| Crystal | Space group | Functional | Result | measured |
|---|---|---|---|---|
| Li5Ga11Sb6SiSe9S3 | P1, triclinic | r²SCAN+rVV10 | formation energy -0.70 eV/atom | - |
| tetragonal BaO2 | I4/mmm, tetragonal | r²SCAN | bulk modulus 77 GPa | bulk modulus 105 GPa |